compound	symmetry	theory	energy separation to the next valence band of the same spin [eV]
TaEu2CeO6	P21/c, No. 14	r2SCAN+U	0.00